transition-state theory on RPBE//r2SCAN+rVV10 predicts that the etch step (*Ge)2(*GeH)SiH + HCl(g) → (*Ge)2SiHCl + *GeH2 (HCl breaking the Si-Ge dimer bond; Ge in place of three of the site's Si neighbours) on Si(100)-(2×1), with one H on each dimer atom (1.18 nm² cell) (remark: r2SCAN+rVV10 missed its lab check on barriers) has a log10 of the rate of crossing the barrier in s⁻¹ (from the gas at 1 Torr, per free site, 25 °C) of -23.0, a log10 of the rate of crossing the barrier in s⁻¹ (from the gas at 1 Torr, per free site, 250 °C) of -11.8 and a log10 of the rate of crossing the barrier in s⁻¹ (from the gas at 1 Torr, per free site, 600 °C) of -5.7.
r2SCAN ΔSCF on HSE06+D3(BJ) geometries predicts that an O atom (bonded to 5 Hf at 2.06 to 2.69 Å; 4.1 Å into the amorphous HfO2 from the interface) in a stack of non-crystalline HfO2 on top of a single WSe2 monolayer (remark: atoms' shifts narrowly missed their lab check; one small model of the interface) has a core-level O 1s binding-energy shift (relative to the mean line inside the amorphous HfO2) of 0.00 eV.
PBEsol gives a single Ru adatom on Cu(100) under 3% of biaxial compression (remark: the same calculation in r2SCAN+rVV10 missed its lab check on metal adatoms) an adsorption energy from the free atom (negative if bound) of -4.455 eV.
HSE06 (partly with r2SCAN force constants) + T-matrix and Boltzmann transport gives K on Al's site in alpha-Al2O3 (space group R-3c) (charge -2, K relaxed off the site, no free-carrier scattering, 1e20 defects/cm³, averaged over directions) (remark: the same calculation in r2SCAN missed its lab check on dopants that give free carriers) a lattice thermal conductivity at 300 K (with only the defect's mass change) of 36.7 W/(m K).
r2SCAN+rVV10 gives wurtzite AlN with Zn on 16.7% of the cation sites and Ti on 16.7% of the cation sites ((0001) film at +2% biaxial strain, one quasi-random Al32Zn8Ti8N48 cell) (remark: not checked against measurements) a lattice constant a of 3.227 Å and a lattice constant c of 4.940 Å.
rev-vdW-DF2 gives SiH3* → SiH2* + H* on Ru(0001) (remark: this method missed its lab check) an activation barrier from the adsorbed reactant of 0.01 eV.
PBE0-D4//rev-vdW-DF2 predicts that solid Sr(C9H23N3)(C2H12B2N)2 (C9H23N3 has SMILES CN(C)CCN(C)CCN(C)C, C2H12B2N has SMILES [BH3-][N+]([BH3-])(C)C) (molecular solid, space group: P21/c, formula units per primitive cell: 4, packing: hypothetical, from the Ba analog) (remark: the same calculation in rev-vdW-DF2 missed its lab check on differences between like compounds) has a static sublimation energy (no vibrations) of 124.5 kJ/mol, a sublimation enthalpy at 298 K (estimated as the static energy minus 2RT) of 119.5 kJ/mol and a D4 dispersion part of the static sublimation energy of 118.1 kJ/mol.
scalar-relativistic CCSD(T) predicts that the isolated neutral Ga–Zr diatomic system (lowest-lying state found, measured from the free-atom dissociation limit) (remark: not checked against measurements) has an interaction energy (2 Å apart) of 1.054 eV, an interaction energy (2.2 Å apart) of -0.384 eV and an interaction energy (2.4 Å apart) of -1.166 eV.